At the GFN1-xTB (tight binding) level, Al1 As3 Ga3 Sb1 (Pmm2, #25) shows a volume of 24.5 Å³ per atom.